{"formula": "3C-SiC", "sg": "F-43m", "case": "Zn on Si's site, charge -2, no free-carrier scattering, 1e20 defects/cm³", "xc": "HSE06 (partly with r²SCAN force constants) + T-matrix and Boltzmann transport", "remark": "the same calculation in r2SCAN missed its lab check on dopants that give free carriers; the defect's scattering is probably a little low", "mean phonon-defect scattering rate from the force-constant change alone (2 THz) [ns⁻¹]": 0.039, "mean phonon-defect scattering rate from the force-constant change alone (3 THz) [ns⁻¹]": 0.20, "mean phonon-defect scattering rate from the force-constant change alone (4 THz) [ns⁻¹]": 0.75, "mean phonon-defect scattering rate from the force-constant change alone (6 THz) [ns⁻¹]": 11, "mean phonon-defect scattering rate from the force-constant change alone (8 THz) [ns⁻¹]": 110, "mean phonon-defect scattering rate from the force-constant change alone (12 THz) [ns⁻¹]": 73}
{"formula": "alpha-gallium(III) oxide", "sg": "R-3c, no. 167", "case": "molybdenum dopant on a gallium site (Mo_Ga), +3 charge state, 1 × 10²⁰ defects per cm³, excluding phonon scattering by free carriers", "xc": "HSE06 (partly with r²SCAN force constants) + T-matrix and Boltzmann transport", "remark": "the same calculation in r2SCAN missed its lab check on dopants that give free carriers; the defect's scattering is probably a little low; the change in the bonds probably reaches beyond the atoms calculated", "mean phonon-defect scattering rate from the force-constant change alone (1.5 THz) [ns⁻¹]": 4.4, "mean phonon-defect scattering rate from the force-constant change alone (2 THz) [ns⁻¹]": 19, "mean phonon-defect scattering rate from the force-constant change alone (3 THz) [ns⁻¹]": 130, "mean phonon-defect scattering rate from the force-constant change alone (4 THz) [ns⁻¹]": 120, "mean phonon-defect scattering rate from the force-constant change alone (6 THz) [ns⁻¹]": 130, "mean phonon-defect scattering rate from the force-constant change alone (8 THz) [ns⁻¹]": 150}
{"formula": "C", "sg": "Fd-3m", "case": "Pd on C's site, charge -1, 3 unpaired electrons, no free-carrier scattering, 1e20 defects/cm³", "xc": "HSE06 (partly with r²SCAN force constants) + T-matrix and Boltzmann transport", "remark": "the same calculation in r2SCAN missed its lab check on dopants that give free carriers; leaves out scattering by the defect's spin or reorientation; from a small supercell, whose images affect the defect strongly", "mean phonon-defect scattering rate from the force-constant change alone (4 THz) [ns⁻¹]": 0.24, "mean phonon-defect scattering rate from the force-constant change alone (6 THz) [ns⁻¹]": 1.3, "mean phonon-defect scattering rate from the force-constant change alone (8 THz) [ns⁻¹]": 5.0, "mean phonon-defect scattering rate from the force-constant change alone (12 THz) [ns⁻¹]": 140, "mean phonon-defect scattering rate from the force-constant change alone (16 THz) [ns⁻¹]": 140, "mean phonon-defect scattering rate from the force-constant change alone (24 THz) [ns⁻¹]": 110}
{"formula": "zinc-blende Ge0.5Si0.5", "case": "phosphorus dopant on a germanium site (P_Ge), ordered model, q = +1, n_def = 1×10²⁰ cm⁻³, without phonon-carrier scattering", "xc": "r²SCAN + T-matrix and Boltzmann transport", "remark": "this method missed its lab check on dopants that give free carriers; the real, disordered material conducts heat much less well", "mean phonon-defect scattering rate from the force-constant change alone (0.5 THz) [ns⁻¹]": 0.00032, "mean phonon-defect scattering rate from the force-constant change alone (1 THz) [ns⁻¹]": 0.0049, "mean phonon-defect scattering rate from the force-constant change alone (1.5 THz) [ns⁻¹]": 0.027, "mean phonon-defect scattering rate from the force-constant change alone (2 THz) [ns⁻¹]": 0.13, "mean phonon-defect scattering rate from the force-constant change alone (3 THz) [ns⁻¹]": 5.5, "mean phonon-defect scattering rate from the force-constant change alone (4 THz) [ns⁻¹]": 10}